First-principles data

| Crystal | Case | Theory | Remark | Average effective coordination number (ECN) of gadolinium atoms | Average length of the bonds formed by gadolinium [Å] | Mean net atomic charge of Gd from Bader analysis [e] | Nearest-neighbor Gd–Gd distance [Å] | d_min(Gd–V_O) [Å] | Bond-vector change averaged over bonds far from the dopants [Å] |
|---|---|---|---|---|---|---|---|---|---|
| unsupported 6-cation-layer (010) slab cleaved from ferroelectric o-HfO₂ (Pca21) | polar axis c, 2×1 cell, bare, doped with 2 Gd for Hf and 1 O vacancy per 53 Å² cell, dopants in the second cation layer at the face with the higher vacuum level before doping | r²SCAN+rVV10 | not checked against measurements | 6.8 | 2.357 | 2.17 | 4.80 | 2.14 | 0.08 |